DFT (PBEsol) run on Al2PAs [R3m], -3% uniaxial strain along [0001] finished: static permittivity = 11.0
HSE06@PBE run on ordered Ga0.6Al0.4Sb0.4As0.6 [Imm2, #44] finished: calculated smallest direct gap = 1.014 eV
DFT (PBE) run on NiO (nickel oxide), two-dimensional (2D) nanosheet finished: work function = 4.91 eV
PBE+D3(BJ) run on InSbTe3 [C2/m, #12] finished: volume = 30.7 Å³ per atom